First-principles data

| formula | space group | system | functional | result |
|---|---|---|---|---|
| Pb2HfNbO6 | I4/m | - | SevenNet-l3i5 (machine-learned potential) | C44 30.70 GPa |
| YSc2InN4 | P4mm | - | revPBE | calculated direct band gap 0.510 eV |
| LaAgO2 | R-3m | - | DFT (r2SCAN) | atomic volume 19 A^3/atom |
| ZnCdHg2S2Te2 | P3m1 | (0001) biaxial strain, ε = -2% | Stillinger-Weber (force field) | strain-induced change in total energy 6.682 meV/atom; ⟨σ∥⟩ (tension positive) -2.015 GPa |
| Bi6TeSe5 | P3m1 | - | GFN1-xTB (tight binding) | lowest zone-center optical phonon frequency (negative if imaginary) 11.77 cm-1 |
| Li4NbO4 | I4/m | - | DFT-PBE | atomic volume 11 A^3/atom |
| monoclinic aluminum niobate | C2/m | (100) biaxial strain, ε = +3% | DFT-PBE | calculated direct band gap 3.629 eV |
| ordered Sn0.25Si0.75 | R3m | - | SCAN | atomic volume 23 A^3/atom |